[r²SCAN+D3(BJ)] Sb2SeTe2 [R3m], two-dimensional (2D) nanosheet, 2 layers: average electron effective mass = 0.13 m_0
[r²SCAN+rVV10] WMoO6 [Pmc21], two-dimensional (2D) nanosheet, 2 layers: average electron effective mass = 0.51 m_0